At the GGA-PBEsol level, the AuSbTe (1 1 0) surface [C2/c] (8.4 Å thick) shows a conduction band minimum below the vacuum level of 4.29 eV.
At the LDA level, an isolated sheet of Hf$_2$SnSe$_6$ (hafnium tin selenide) [P$\bar{3}$1m] (1L) shows a conduction band minimum below the vacuum level of 5.88 eV.